First-principles data

formula  space group  case  functional  remark  conduction-band effective mass [m_e]
SnB₂O₃F₂  P31m  -  r2SCAN+rVV10  -  1.20
TiW2O8  C2/c  -  HSE06 with spin-orbit coupling where it matters, over all directions  -  1.77
BaSe3  P-421m  -  r2SCAN+rVV10  -  0.57
BaZnS₂  Pnma  carriers: electrons  HSE06 with spin-orbit coupling where it matters  -  0.46
lead tetraborate (PbB₄O₇)  Pmn2₁  -  r²SCAN  -  0.66
PrBi₇Sn₆O₂₄  P1  -  HSE06 with spin-orbit coupling where it matters, over all directions  without spin-orbit coupling  0.81
BiMg₂O₄  Fd3̄m  -  HSE06 with spin-orbit coupling where it matters, over all directions  without spin-orbit coupling  0.67
Nd4O4S3  Amm2  -  r2SCAN+rVV10  -  0.45